{"compound": "the reaction CH3NH2* → CH3* + NH2* on Mo(321)", "method": "harmonic transition-state theory on RPBE//rev-vdW-DF2", "decadic logarithm of the forward rate coefficient in s⁻¹ at 200 °C": 1.4, "decadic logarithm of the forward rate coefficient in s⁻¹ at 300 °C": 3.5, "decadic logarithm of the forward rate coefficient in s⁻¹ at 400 °C": 4.9, "log10(k_rev/s⁻¹) at 300 °C, per site at unit coverages": -12.1, "reactive sticking coefficient at 300 °C (log10)": -6.5}
{"compound": "CCF(a) → CF(a) + C(a) on the iridium (111) surface", "method": "harmonic transition-state theory on RPBE//rev-vdW-DF2", "remark": "the saddle has no imaginary mode on a rigid slab; DFT didn't follow the whole path", "decadic logarithm of the forward rate coefficient in s⁻¹ at 200 °C": 6.8, "decadic logarithm of the forward rate coefficient in s⁻¹ at 300 °C": 7.8, "decadic logarithm of the forward rate coefficient in s⁻¹ at 400 °C": 8.6, "log10(k_rev/s⁻¹) at 300 °C, per site at unit coverages": -0.1}
{"compound": "the reaction Ru(CO)2* → Ru(CO)* + CO* on Ru(10-15)", "method": "harmonic transition-state theory on r²SCAN+rVV10//rev-vdW-DF2", "remark": "the same calculation in rev-vdW-DF2 missed its lab check on barriers", "decadic logarithm of the forward rate coefficient in s⁻¹ at 200 °C": 12.1, "decadic logarithm of the forward rate coefficient in s⁻¹ at 300 °C": 12.2, "decadic logarithm of the forward rate coefficient in s⁻¹ at 400 °C": 12.2, "log10(k_rev/s⁻¹) at 300 °C, per site at unit coverages": 10.3}
{"compound": "reaction Rh(hfac)* + O* → Rh(CF3C(O)CC(CF3)O)* + OH* on Rh(111)", "system": "hfac: hexafluoroacetylacetonate", "method": "harmonic transition-state theory on r²SCAN+rVV10//rev-vdW-DF2", "remark": "the same calculation in rev-vdW-DF2 missed its lab check on barriers; the slab's lower magnetic state isn't used", "base-10 logarithm of the per-site forward rate constant in s⁻¹ at 200 °C and unit coverages": -4.6, "base-10 logarithm of the per-site forward rate constant in s⁻¹ at 300 °C and unit coverages": -1.6, "base-10 logarithm of the per-site forward rate constant in s⁻¹ at 400 °C and unit coverages": 0.6, "log10(k_rev/s⁻¹) at 300 °C, per site at unit coverages": -1.1}
{"compound": "the reaction Al(CH3CH(CH2)CH3)3F* → Al(CH3CH(CH2)CH3)2F* + CH3CH(CH2)CH3* on Al-terminated γ-TiAl(110)", "method": "harmonic transition-state theory on r²SCAN+rVV10//rev-vdW-DF2", "remark": "the same calculation in rev-vdW-DF2 missed its lab check on barriers; the slab's lower magnetic state isn't used", "decadic logarithm of the forward rate coefficient in s⁻¹ at 200 °C": 3.8, "decadic logarithm of the forward rate coefficient in s⁻¹ at 300 °C": 5.5, "decadic logarithm of the forward rate coefficient in s⁻¹ at 400 °C": 6.7, "log10(k_rev/s⁻¹) at 300 °C, per site at unit coverages": 3.5}
{"compound": "the reaction SiCl3* → SiCl2* + Cl* on Ni(111)", "method": "harmonic transition-state theory on r²SCAN+rVV10//rev-vdW-DF2", "remark": "the same calculation in rev-vdW-DF2 missed its lab check on barriers", "decadic logarithm of the forward rate coefficient in s⁻¹ at 200 °C": 12.2, "decadic logarithm of the forward rate coefficient in s⁻¹ at 300 °C": 12.2, "decadic logarithm of the forward rate coefficient in s⁻¹ at 400 °C": 12.2, "log10(k_rev/s⁻¹) at 300 °C, per site at unit coverages": 5.3}
{"compound": "formation of dmap* and SiI3* from SiI3OCH(CH2N(CH3)2)(CH3)* on the NiSi(111) surface terminated by Ni and Si", "system": "dmap: 1-dimethylamino-2-propoxide", "method": "harmonic transition-state theory on rev-vdW-DF2", "remark": "this method missed its lab check on barriers; a lower path, on which other bonds change too, may exist; it probably has a faster way to split; only an estimate, as no saddle converged", "decadic logarithm of the forward rate coefficient in s⁻¹ at 200 °C": 1.0, "decadic logarithm of the forward rate coefficient in s⁻¹ at 300 °C": 3.0, "decadic logarithm of the forward rate coefficient in s⁻¹ at 400 °C": 4.4, "log10(k_rev/s⁻¹) at 300 °C, per site at unit coverages": -7.9, "reactive sticking coefficient at 300 °C (log10)": -2.0}
{"compound": "the reaction SiH2F* → SiHF* + H* on Si-terminated tetragonal MoSi2(112)", "method": "harmonic transition-state theory on rev-vdW-DF2", "remark": "this method missed its lab check on barriers; the path may rise further; only an estimate, as no saddle converged", "decadic logarithm of the forward rate coefficient in s⁻¹ at 200 °C": 7.0, "decadic logarithm of the forward rate coefficient in s⁻¹ at 300 °C": 7.9, "decadic logarithm of the forward rate coefficient in s⁻¹ at 400 °C": 8.5, "log10(k_rev/s⁻¹) at 300 °C, per site at unit coverages": 5.6}